Crystal  Case  Functional  Remark  Result
wurtzite Al₀.₈₃Sc₀.₁₇N containing 4.17 at.% lanthanum relative to total cations  stress-free, one quasi-random Al38Sc8La2N48 cell  r2SCAN+rVV10  -  N effective coordination number 3.7; average first-shell bond length of N 1.925 Å
the gas-phase dissociative ionization e⁻ + IrOBr3 → IrOBr2 + Br⁺ + 2 e⁻  -  PBE0-D3(BJ)//ωB97X-D3(BJ)  not checked against measurements  reaction threshold energy from thermochemistry at 0 K 13.54 eV
conversion of adsorbed TiCl₄ and adsorbed SiCl₃ into adsorbed TiCl₃ and adsorbed SiCl₄ on Si-terminated C54-TiSi₂(111)  -  r2SCAN+rVV10//rev-vdW-DF2  the same calculation in rev-vdW-DF2 missed its lab check; further bonds break past the saddle  activation barrier with respect to the separately adsorbed reactants 1.06 eV
gas-phase reaction Mo(NtBu)2F2 → Mo(NtBu)2F + F  -  PBE0-D3(BJ)  -  bond dissociation enthalpy at 298 K 520.6 kJ/mol; ΔS_rxn at 298 K and 1 bar 156 J/(mol K)